Simulation summary

| compound | symmetry | functional | B0 [GPa] |
|---|---|---|---|
| monoclinic V₂CuK₂O₈ | P2₁ | r2SCAN+U | 31 |
| hexagonal InNi₃C | P6₃/mmc | r²SCAN | 159 |
| orthorhombic Bi₆PdRh | Pmmn | r²SCAN | 71 |
| La15Al16O48 | R32 | r²SCAN | 198 |
| orthorhombic Th₂GaGeTe₂ | Immm | r²SCAN | 77 |
| triclinic V₃Mn₃O₈ | P1̄ | r²SCAN | 172 |
| monoclinic Al₃LiNa₆Ge₂O₁₂ | Pc | r²SCAN | 73 |
| monoclinic WTe₂ (tungsten telluride) | C2/m | r2SCAN+rVV10 | 42 |
| monoclinic VSn₃Mg₇LiO₁₆ | P2 | r²SCAN | 136 |
| tetragonal Sr₅O₄ | P4/nmm | r2SCAN+rVV10 | 61 |
| hexagonal In₄Cs₃B₄N₄ | P6̄m2 | r2SCAN+rVV10 | 38 |
| cubic Zr₃HfO | Pm3̄m | r²SCAN | 135 |
| orthorhombic La₄Sb₃Te | Pmmm | r2SCAN+rVV10 | 59 |
| Bi4Nb10WTcO36 | P-1 | r²SCAN | 101 |
| orthorhombic Zn₂AlO₅B | Pbam | r²SCAN | 193 |
| orthorhombic OsIrSbTeSeS | Pca2₁ | r2SCAN+rVV10 | 157 |
| RbHf4N5 | R-3m | r2SCAN+rVV10 | 183 |
| hexagonal Ti₄C₃As | P6₃/mmc | GGA-PBEsol | 215 |
| tetragonal Co₄YB₄ | P4₂/nmc | r²SCAN | 235 |
| triclinic In₈Ag₈AsTe₇S₇At | P1 | r²SCAN | 43 |
| tetragonal ZnNaAs | P4/nmm | r2SCAN+rVV10 | 46 |
| Pt3Ga5 | I4/m | r²SCAN | 145 |
| Ra2InSb2F | P42/mcm | r2SCAN+rVV10 | 36 |
| tetragonal CeB₄ (cerium tetraboride) | P4/mbm | GGA-PBEsol | 191 |